First-principles data

| compound | space group | functional | result |
|---|---|---|---|
| Sr2CaTeO6 | P21/c | r2SCAN shifted to the HSE06 gap | long-wavelength limit of the optical refractive index n∞ 1.82; ε∞ 3.31; refractive index at 589 nm 1.84; long-wavelength birefringence 0.009; birefringence Δn at 589 nm 0.009; Abbe number Vd 51 |
| Nb6Pd5Au | Immm | DFT-r2SCAN | N(EF) 0.63 per eV per atom |